ordered In0.5Al0.5N (Pmn21, orthorhombic) was studied in PET-OMAD-S (machine-learned potential), where its V/N equals 12.7 Å³ per atom.
LaYO3 (P-3m1, trigonal) (superlattice period 2 + 2) was studied in PET-OMat-S+D3(BJ) (machine-learned potential), where its V/N equals 14.8 Å³ per atom.
Within GFN1-xTB (tight binding), ordered Si0.5Ge0.5 (P-6m2, hexagonal) is found to have a V/N of 23.2 Å³ per atom.
NbWS4 (P-6m2, hexagonal) was studied in PBE+D3(BJ), where its V/N equals 18.0 Å³ per atom.
Within PET-OMat-S (machine-learned potential), PdPtNi2Ge4 (Pm, monoclinic) (superlattice period 1 + 1) is found to have a V/N of 15.2 Å³ per atom.
Be2Fe2CoNiSi2 (P-4m2, tetragonal) (superlattice period 1 + 1) was studied in DFT (PBEsol), where its V/N equals 9.5 Å³ per atom.
Within DFT (PBEsol), ordered Cd0.75Zn0.25Te0.25S0.25Se0.5 (Pm, monoclinic) (superlattice period 2 + 2) is found to have a V/N of 26.9 Å³ per atom.
Hf4CN3 (C2/m, monoclinic) was studied in vdW-DF-cx, where its V/N equals 11.8 Å³ per atom.